Computed values

We ran WC on Nb10FeCo (I4/mmm) (remark: doubtful: it includes the strain energy of another functional's geometry) and found that its alloy formation enthalpy from the P4/mmm parent compounds Nb5Fe and Nb5Co is 6.914 meV atom⁻¹.